First-principles data

crystal, case, theory, remark, Bader charge on Ga at the site of attack [e], Bader charge on the leaving O atom [e], net Bader charge on the reacting molecule's O [e], transferred-H Bader charge [e]
amorphous-phase InGaZnO₄, "reaction Ga-O + CH3OH → Ga-OCH3 + H-O of one molecule with one Ga-O bond, at one 1.85 Å bond picked as typical, with the attacked Ga bonded to 4 O, and the leaving O to 1 Ga, 1 Zn and 1 In at angles of 112° and 119° to the bond, in the product", r2SCAN+rVV10, a learned potential made the glass; other bonds change too; the molecule falls apart with no barrier; the attacked bond doesn't fully break, 1.93, -1.28, -1.24, 0.61